Calculated properties

formula & system & method & remark & E$_{TS}$ (relative to separated reactants) [eV] \\
\hline
α-cristobalite SiO$_2$(101) surface with a coverage of 4.9 F/nm² & etch step (*O)3SiF + Cl(g) → (*O)2SiClF + *O• (Cl• breaking the Si-O back bond, from the Si side), periodic slab with a lateral area of 1.63 nm² & r2SCAN+rVV10 & this method missed its lab check on barriers; a lower path may exist; semilocal DFT tends to lower or remove radicals' barriers; without the halogen atom's spin-orbit coupling & 1.17 \\